r²SCAN gives an Ir atom inserted into amorphous SrTiO3 (charge 0, mean over cells) (remark: not checked against measurements; a learned potential made the glass) a barrier to migrate 10 Å from its lowest site of 1.88 eV.
PBEsol on r²SCAN geometries gives an Mg atom inserted into amorphous CaMgSi2O6 (charge +2, mean over cells) (remark: not checked against measurements; a learned potential made the glass; a lower path may be missing) a barrier to migrate 10 Å from its lowest site of 2.09 eV.
PBEsol on r²SCAN geometries predicts that one Ni interstitial in carbon-doped oxide (SiCOH) with one in four bridges being CH2 (charge 0, mean over cells) (remark: not checked against measurements; the glass is a bond-switching model) has a barrier to migrate 10 Å from its lowest site of 1.11 eV.
HSE06 on r²SCAN geometries predicts that an Hf atom inserted into amorphous HfO2 (charge +4, mean over cells) (remark: not checked against measurements; a learned potential made the glass; a lower path may be missing; the glass settles at the lowest site, which raises the barrier) has a barrier to migrate 10 Å from its lowest site of 5.16 eV.
HSE06 on r²SCAN geometries gives an extra Cs atom in amorphous La2O3 (charge +1, mean over cells) (remark: not checked against measurements; a learned potential made the glass; a saddle is unconfirmed; a lower path may be missing; the glass settles at the lowest site, which raises the barrier) a barrier to migrate 10 Å from its lowest site of 3.27 eV.
DD-PBE0 on r²SCAN geometries gives an extra Mo atom in amorphous La2Si2O7 (charge 0, mean over cells) (remark: not checked against measurements; a learned potential made the glass) a barrier to migrate 10 Å from its lowest site of 2.84 eV.
r²SCAN gives an interstitial Rh atom in Si-rich hydrogenated amorphous silicon nitride (a-SiN:H) containing 13 at.% H (charge 0, mean over cells) (remark: not checked against measurements; the glass is a bond-switching model) a barrier to migrate 10 Å from its lowest site of 2.72 eV.
PBEsol on r²SCAN geometries predicts that an Co atom inserted into amorphous Ge2As3Se5 (charge +1, mean over cells) (remark: not checked against measurements; a learned potential made the glass; the guest binds to a flaw of the glass in some cells) has a barrier to migrate 10 Å from its lowest site of 1.26 eV.
HSE06 on r²SCAN geometries predicts that an Rh atom inserted into amorphous La2Si2O7 (charge +1, mean over cells) (remark: not checked against measurements; a learned potential made the glass) has a barrier to migrate 10 Å from its lowest site of 2.32 eV.
DD-PBE0 on r²SCAN geometries predicts that an extra Co atom in PSG with P:Si = 1:8 (charge 0, mean over cells) (remark: not checked against measurements; the glass is a bond-switching model; a lower path may be missing; an electronic state is unsure) has a barrier to migrate 10 Å from its lowest site of 2.99 eV.
PBEsol on r²SCAN geometries predicts that an extra Ag atom in amorphous La2Si2O7 (charge 0, mean over cells) (remark: not checked against measurements; a learned potential made the glass) has a barrier to migrate 10 Å from its lowest site of 1.57 eV.
r²SCAN+rVV10 on r²SCAN geometries predicts that interstitial Ag in a-C:H (36 at.% H) (charge 0, mean over cells) (remark: not checked against measurements; the glass is a bond-switching model; charge or spin leaves the guest in some cells; an electronic state is unsure; may be too low, as a lower state was found; a lower path may be missing) has a barrier to migrate 10 Å from its lowest site of 1.33 eV.
r²SCAN predicts that an extra Ir atom in amorphous SiOₓ with x = 1.75 (charge 0, mean over cells) (remark: not checked against measurements; the glass is a bond-switching model) has a barrier to migrate 10 Å from its lowest site of 3.21 eV.
PBEsol on r²SCAN geometries predicts that an extra Ga atom in amorphous LaAlO3 (charge +3, mean over cells) (remark: not checked against measurements; a learned potential made the glass; a lower path may be missing; the glass settles at the lowest site, which raises the barrier) has a barrier to migrate 10 Å from its lowest site of 3.19 eV.
HSE06 on r²SCAN geometries predicts that an extra W atom in amorphous Si4O5N2 (charge 0, mean over cells) (remark: not checked against measurements; a learned potential made the glass; an electronic state is unsure) has a barrier to migrate 10 Å from its lowest site of 4.20 eV.
HSE06 on r²SCAN geometries gives an Ir atom inserted into amorphous WO3 (charge +3, mean over cells) (remark: not checked against measurements; a learned potential made the glass; a saddle is unconfirmed; the glass settles at the lowest site, which raises the barrier; may be too low, as a lower state was found; a lower path may be missing) a barrier to migrate 10 Å from its lowest site of 3.96 eV.